{"compound": "MnSnH3", "space_group": "Cmcm", "method": "PBE+D3(BJ)", "DOS within ~0.2 eV of EF [states/eV per atom]": 0.248}
{"compound": "TaNBr", "space_group": "Cmmm", "system": "at p = 6 GPa", "method": "DFT (r2SCAN)", "DOS within ~0.2 eV of EF [states/eV per atom]": 0.378}